Calculated properties

Q: What does HSE06 ΔSCF on r²SCAN+rVV10 geometries give for a surface O atom (bonded to Si, and to Hf of the adsorbate; 0.4 Å below the adsorbate-free surface's top heavy atom) beside the adsorbed product of the step O-Hf(C5H5)(NMe2)2* + H2 → O-HfH(C5H5)(NMe2)* + HNMe2 (earlier: HfCp(NMe2)3 binds at O-H and loses NMe2 as HNMe2) on (101) face of alpha-cristobalite SiO₂ carrying 4.9 hydroxyls per square nanometre as single silanols (adsorption density 0.61 nm⁻²) (remark: its lab check passed, but had no case like this; the product may have lower forms)?
A: The O 1s XPS binding energy referred to the vacuum level of the surface before adsorption and calibrated to a single measured peak is 536.73 eV and the oxygen 1s core-electron binding energy shift (ΔCEBE) from the same level in the substrate is -1.22 eV.

Task: estimate the r²SCAN ΔSCF on r²SCAN+rVV10 geometries result for a surface O atom (bonded to Hf, and to Zr of the adsorbate; accepting an H bond from N, accepting an H bond from O; level with the adsorbate-free surface's top heavy atom) beside reacted Zr(NMe2)4 (split into C6H18N3Zr (on Hf and O) and C2H7N (with H from the slab, with no bond to the surface)) on hydroxylated monoclinic HfO2(-111), with 2.3 terminal OH and 2.3 bridging OH per nm² (coverage 0.76 per nm²) (remark: its lab check passed, but had no case like this; other products may be lower).
Answer: O 1s XPS binding energy referred to the vacuum level of the surface before adsorption and calibrated to a single measured peak 534.94 eV, oxygen 1s core-electron binding energy shift (ΔCEBE) from the same level in the substrate -0.26 eV, O 1s initial-state shift vs. the substrate line -0.17 eV and final-state contribution to the O 1s core-level shift relative to the substrate peak -0.09 eV

Q: What does PBEsol ΔSCF on r²SCAN+rVV10 geometries give for an O atom (in a molecule with no bond to the surface; bonded to C; accepting 2 H bonds from O) of intact adsorbed HCOOH on hydroxylated α-Al2O3(0001), with 15.3 bridging OH per nm² (coverage 0.73 per nm²)?
A: The O 1s XPS binding energy referred to the vacuum level of the surface before adsorption and calibrated to a single measured peak is 536.98 eV and the oxygen 1s core-electron binding energy shift (ΔCEBE) from the same level in the substrate is 2.64 eV.